Li3SbO4 (I4/mmm)
functional: r²SCAN
formation energy: -2.0 eV per atom

Mo2S3Se (Pmn21), sheet, 2 monolayers
functional: LDA
remark: doubtful
ionization energy: 5.9 eV